DFT results

DFT (PBE) gives monoclinic Ag1 K2 Na5 Se4 (Cm) a density of 3.119 g/cm³, a mean distance to the nearest neighbour of 2.917 Å, a lattice constant a of 17.65 Å, a lattice constant b of 4.542 Å, a lattice constant c of 8.900 Å and a β of the conventional cell of 113.0 °. DFT (PBEsol) gives orthorhombic Hf1 O6 Pb1 Sr1 Ti1 (Pmmm) a density of 7.993 g/cm³, a mean distance to the nearest neighbour of 2.137 Å, a lattice constant a of 4.026 Å, a lattice constant b of 5.629 Å, a lattice constant c of 5.658 Å and a mean distance from Sr to its 12 nearest neighbours of 2.818 Å. DFT (PBE) predicts that monoclinic Ge2 In1 O7 Sc1 (C2) has a density of 4.780 g/cm³, a mean distance to the nearest neighbour of 1.833 Å, a lattice constant a of 6.723 Å, a lattice constant b of 8.876 Å, a lattice constant c of 4.982 Å and a β of the conventional cell of 102.9 °. DFT (PBEsol) predicts that monoclinic magnesium metasilicate (C2/m) has a density of 3.325 g/cm³, a mean distance to the nearest neighbour of 1.704 Å, a lattice constant a of 12.53 Å, a lattice constant b of 2.902 Å, a lattice constant c of 5.607 Å and a β of the conventional cell of 100.3 °. In the lab, MgSiO3 (enstatite, orthorhombic, Pbca) shows a density of 3.2 g/cm³. DFT (PBE) gives L10 PdAu (P4/mmm) a density of 15.07 g/cm³, a mean distance to the nearest neighbour of 2.867 Å, a mean distance from Pd to its 12 nearest neighbours of 2.870 Å and a mean distance from Au to its 12 nearest neighbours of 2.870 Å. r2SCAN meta-GGA predicts that monoclinic Ca1 Mg1 Te4 (P21/c) has a density of 4.858 g/cm³, a mean distance to the nearest neighbour of 2.869 Å, a lattice constant a of 7.352 Å, a lattice constant b of 7.304 Å, a lattice constant c of 7.319 Å and a β of the conventional cell of 91.35 °. DFT (PBE) gives KRb2AgCr2O8 (P-3m1) a density of 3.697 g/cm³, a mean distance to the nearest neighbour of 1.973 Å, a lattice constant a of 6.028 Å, a lattice constant c of 7.850 Å, a mean distance from K to its nearest neighbour of 3.030 Å and a mean distance from Rb to its nearest neighbour of 2.766 Å. DFT (PBE) gives monoclinic In2 N12 Sc1 Y9 (C2/m) a density of 6.059 g/cm³, a mean distance to the nearest neighbour of 2.393 Å, a lattice constant a of 5.954 Å, a lattice constant b of 10.31 Å, a lattice constant c of 11.27 Å and a β of the conventional cell of 100.1 °.